Computed values

- NbOs₃ (space group Pm3̄m, #221): N12 wavenumber of the lowest-lying optical phonon at the Brillouin zone centre (negative if imaginary) 101.4 1/cm
- CaSn₂O₅ (space group C2/c, #15): rigid-ion Morse (force field) wavenumber of the lowest-lying optical phonon at the Brillouin zone centre (negative if imaginary) -123.4 1/cm
- PtCoSi (space group P4/nmm, #129): PBEsol wavenumber of the lowest-lying optical phonon at the Brillouin zone centre (negative if imaginary) 87.98 1/cm, phonon-limited basal-plane resistivity at 300 K 25.40 μΩ-cm, ρph(300 K) along c 20.78 μΩ-cm, λep 0.272, conduction-electron mean free path at 300 K 4.855 nm
- LaPt4Pd (space group P-6m2): PET-MAD-S 1.6 (machine-learned potential) wavenumber of the lowest-lying optical phonon at the Brillouin zone centre (negative if imaginary) 49.32 1/cm
- FePTe (space group P2₁/c, #14): PBEsol wavenumber of the lowest-lying optical phonon at the Brillouin zone centre (negative if imaginary) 110.3 1/cm
- WRu₅Al₄ (space group P4/mmm, #123): r²SCAN wavenumber of the lowest-lying optical phonon at the Brillouin zone centre (negative if imaginary) 73.57 1/cm
- Ca₂LuS₃ (space group P3̄m1, #164): optB88-vdW wavenumber of the lowest-lying optical phonon at the Brillouin zone centre (negative if imaginary) 106.6 1/cm
- YInGaAlAs4 (space group Pm): r²SCAN wavenumber of the lowest-lying optical phonon at the Brillouin zone centre (negative if imaginary) 33.16 1/cm
- Ag₂BiGaS₄ (space group I4̄, #82): r²SCAN wavenumber of the lowest-lying optical phonon at the Brillouin zone centre (negative if imaginary) 19.19 1/cm, ⟨ε∞⟩ 7.173, direction-averaged n(0) 2.678
- CoNiTe2O2 (space group P4mm), +1.2% biaxial strain in the (001) plane: PBEsol wavenumber of the lowest-lying optical phonon at the Brillouin zone centre (negative if imaginary) 41.99 1/cm
- In₃Al₂P₄As (space group Imm2, #44): r²SCAN wavenumber of the lowest-lying optical phonon at the Brillouin zone centre (negative if imaginary) 55.44 1/cm, average lattice thermal conductivity at 300 K 25.18 W/m·K, Tr(κL)/3 at 300 K with zero isotopic mass variance 25.25 W/m·K
- SiGe (space group P63mc), +1% biaxial strain in the (10-10) plane: GFN1-xTB (tight binding) wavenumber of the lowest-lying optical phonon at the Brillouin zone centre (negative if imaginary) 53.84 1/cm
- IrAgCu₂ (space group Pmm2, #25): PET-OMAD-S (machine-learned potential) wavenumber of the lowest-lying optical phonon at the Brillouin zone centre (negative if imaginary) 79.32 1/cm
- Ti₄NiPd (space group Cmmm, #65): PBEsol wavenumber of the lowest-lying optical phonon at the Brillouin zone centre (negative if imaginary) 92.67 1/cm
- IrCu₃ (space group I4/mmm, #139): PET-MAD-S 1.6 (machine-learned potential) wavenumber of the lowest-lying optical phonon at the Brillouin zone centre (negative if imaginary) 140.0 1/cm
- Cu2ZnGeSeSTe2 (space group Cm): r²SCAN wavenumber of the lowest-lying optical phonon at the Brillouin zone centre (negative if imaginary) 57.72 1/cm
- AuAgIn3Sn (space group Pmm2), at 4.5 GPa: PBEsol wavenumber of the lowest-lying optical phonon at the Brillouin zone centre (negative if imaginary) 51.82 1/cm
- famatinite Cu₃SbS₄, +1% uniaxial strain along [100]: SevenNet-l3i5 (machine-learned potential) wavenumber of the lowest-lying optical phonon at the Brillouin zone centre (negative if imaginary) 59.50 1/cm
- CaMg₂Ga₂ (space group I4/mmm, #139): HSE06 wavenumber of the lowest-lying optical phonon at the Brillouin zone centre (negative if imaginary) 102.3 1/cm
- tetragonal yttrium niobate (space group I4₁/a, #88), -1.5% uniaxial strain along [001]: PBEsol wavenumber of the lowest-lying optical phonon at the Brillouin zone centre (negative if imaginary) 107.7 1/cm, ⟨ε∞⟩ 4.903, direction-averaged n(0) 2.214, double refraction (ne − no) -0.072
- chalcopyrite CuBSe₂ (space group I4̄2d, #122), +3% uniaxial strain along [110]: r²SCAN wavenumber of the lowest-lying optical phonon at the Brillouin zone centre (negative if imaginary) 72.05 1/cm, ⟨ε∞⟩ 8.807, direction-averaged n(0) 2.968
- VMnGa (space group I4mm, #107), -1.5% uniaxial strain along [001]: r²SCAN wavenumber of the lowest-lying optical phonon at the Brillouin zone centre (negative if imaginary) 196.3 1/cm
- POFCl₂ (space group P2₁/c, #14), at 8 GPa: MACE-MPA-0+D3(BJ) (machine-learned potential) wavenumber of the lowest-lying optical phonon at the Brillouin zone centre (negative if imaginary) 77.28 1/cm
- ScRuPtSn (space group I4̄m2, #119): PBEsol wavenumber of the lowest-lying optical phonon at the Brillouin zone centre (negative if imaginary) 121.0 1/cm, phonon-limited basal-plane resistivity at 300 K 37.09 μΩ-cm, ρph(300 K) along c 4.515 μΩ-cm, λep 0.205, conduction-electron mean free path at 300 K 18.19 nm